Calculated properties

C on Si's site with added H near the interface of nitrided SiO2 on 4H-SiC(11-20), 0.9 Å into the 4H-SiC from interface 1
functional: HSE06
remark: one site in one model; not checked against measurements
H binding energy at fixed charge state q = -1 (free-atom reference, positive = bound): 3.78 eV
energy cost of removing the bound H as a free atom with EF at the conduction band edge of 4H-SiC: 3.50 eV